First-principles data

Rb8Na4Bi3As (space group Imm2) was studied in HSEsol (remark: doubtful: it includes the strain energy of another functional's geometry), where its ΔH<sub>mix</sub> relative to Rb<sub>2</sub>NaBi (P63/mmc) and Rb<sub>2</sub>NaAs (P63/mmc) equals 7.892 meV/atom.
Within DFT-LDA, As<sub>3</sub>BiNa<sub>4</sub>Rb<sub>8</sub> (space group No. 44) (remark: doubtful: it includes the strain energy of another functional's geometry) is found to have a ΔH<sub>mix</sub> relative to Rb<sub>2</sub>NaBi (P63/mmc) and Rb<sub>2</sub>NaAs (P63/mmc) of 7.324 meV/atom.